Computed values

optB86b-vdW gives ammonium bromide phase IV a calculated density of 2.55 g/cc and an E$_{hull}$ (compound itself excluded from the hull) of -91 meV/atom. Measurements on NH4Br (solid, Pm-3m) find a density of 2.43 g/cm³ (printed as specific gravity). r2SCAN+U predicts that Cu$_{8}$Fe$_{2}$O$_{5}$(PO$_{4}$)$_{4}$ [C2/m] has a calculated density of 4.31 g/cc and an E$_{hull}$ (compound itself excluded from the hull) of 16 meV/atom. DFT (r2SCAN) gives Ni2GeO4 [Fd-3m] a calculated density of 6.07 g/cc, an E$_{hull}$ (compound itself excluded from the hull) of -47 meV/atom and a cohesive energy per atom of 5.01 eV per atom. r2SCAN+rVV10 predicts that thiospinel CuZr$_{2}$S$_{4}$ has a calculated density of 4.46 g/cc, an E$_{hull}$ (compound itself excluded from the hull) of -5 meV/atom, a cohesive energy per atom of 5.61 eV per atom and a total density of states (TDOS) at E$_{F}$ of 0.38 per eV per atom. r2SCAN+rVV10 predicts that NaYP₄O₁₂ [C2/c, No. 15] has a calculated density of 3.25 g/cc, an E$_{hull}$ (compound itself excluded from the hull) of 20 meV/atom and a cohesive energy per atom of 5.66 eV per atom. DFT (r2SCAN) predicts that calcite-type aluminium orthoborate [R$\bar{3}$c] has a calculated density of 3.60 g/cc, an E$_{hull}$ (compound itself excluded from the hull) of 2 meV/atom and a cohesive energy per atom of 6.62 eV per atom. OFR2 predicts that antiperovskite Co$_{3}$SnC has a calculated density of 9.24 g/cc and a total density of states (TDOS) at E$_{F}$ of 0.66 per eV per atom. r2SCAN+rVV10 gives Rb₂HgSnTe₄ [I4̄2m, No. 121] a calculated density of 5.80 g/cc, an E$_{hull}$ (compound itself excluded from the hull) of -28 meV/atom and a cohesive energy per atom of 2.69 eV per atom.